We ran HSE06-D3(BJ)//r2SCAN+rVV10 on the reaction Sr* + 2 F* + en(g) → Sr vacancy + SrF2(en)(g) (en = ethylenediamine) at a top Sr atom (originally bonded to 7 F) on (111) facet of SrF$_2$ (periodic surface cell, 1.29 nm² in area) (remark: not checked against measurements) and found that its overall reaction energy per atom removed is 5.23 eV.